We ran mBEEF on Sc$_{4}$CGa$_{2}$ (space group I4/mmm) and found that its DOS near E$_{F}$ (about ±0.2 eV) is 0.495 states/eV per atom.
When CoNi$_{2}$Sn$_{4}$ (space group R$\bar{3}$m) is calculated with DFT (PBEsol), the DOS near E$_{F}$ (about ±0.2 eV) is 0.490 states/eV per atom.
We ran rVV10 on TaTe$_{2}$ (space group Fmm2) and found that its DOS near E$_{F}$ (about ±0.2 eV) is 0.938 states/eV per atom and its Fermi-surface average of v$_{F}$ is 2.585 10⁵ m/s.
When Nb2MoSe2Te4 (space group P3m1) is calculated with DFT-LDA, the DOS near E$_{F}$ (about ±0.2 eV) is 0.806 states/eV per atom.
When C40 WAl$_{2}$ (4 GPa) is calculated with DFT (r2SCAN), the DOS near E$_{F}$ (about ±0.2 eV) is 0.684 states/eV per atom.
We ran PBEsol+SOC on MnCrP$_{2}$ (space group P6$_{3}$/mmc) and found that its DOS near E$_{F}$ (about ±0.2 eV) is 0.645 states/eV per atom, its largest local magnetic moment (spin contribution) is 1.284 μ_B and its largest magnitude of the atomic orbital moment μ$_{L}$ is 0.012 μ_B.
When AgSn$_{2}$InTe$_{4}$ (space group P2/m) is calculated with DFT (r2SCAN), the DOS near E$_{F}$ (about ±0.2 eV) is 0.393 states/eV per atom.
When PtPd3Ga4 (space group R3) is calculated with LDA (VWN), the DOS near E$_{F}$ (about ±0.2 eV) is 0.247 states/eV per atom.
When ordered NbSSe$_{0.5}$Te$_{0.5}$ (space group Pm) (in the Ti$_{2}$S$_{2}$SeTe lattice) is calculated with r²SCAN+rVV10, the DOS near E$_{F}$ (about ±0.2 eV) is 0.688 states/eV per atom.
We ran hybrid DFT (HSE06) on AuSi4Sb2 (space group C2/m) (+2% biaxial strain in the (001) plane) and found that its DOS near E$_{F}$ (about ±0.2 eV) is 0.270 states/eV per atom, its elastic strain energy is 8.574 meV per atom and its avg. in-plane stress (+ = tension) is 3.003 GPa.
We ran BEEF-vdW on CaMg6Lu (space group P-6m2) and found that its DOS near E$_{F}$ (about ±0.2 eV) is 0.756 states/eV per atom, its Hill shear modulus is 13.16 GPa, its Young's modulus (Voigt–Reuss–Hill average) is 35.11 GPa, its elastic stiffness c11 is 49.68 GPa, its elastic stiffness c12 is 38.53 GPa and its elastic stiffness c13 is 15.46 GPa.
When Co3Si (space group P63/mmc) (-1.5% uniaxial strain along [1-100]) is calculated with hybrid DFT (HSE06), the DOS near E$_{F}$ (about ±0.2 eV) is 0.477 states/eV per atom, the elastic strain energy is 2.923 meV per atom and the σ$_{uniaxial}$ (tensile > 0) is -6.406 GPa.